DFT results

Q: What does r2SCAN give for an O atom (bonded to 2 In and 2 Zn; 2.44 Å from the defect) at interstitial H (charge -1; as H on metal; nearest metals Zn at 1.8 Å, In at 1.9 Å, Zn at 2.7 Å, Ga at 2.7 Å and In at 2.8 Å) in amorphous InGaZnO4 with a low mass density of 5.24 g cm⁻³ (remark: such values missed their lab check; a learned potential made the glass; usually not the lowest form at this charge; includes a lasting rearrangement of the glass)?
A: The ¹⁷O C_Q is -1.14 MHz and the quadrupolar asymmetry is 0.73.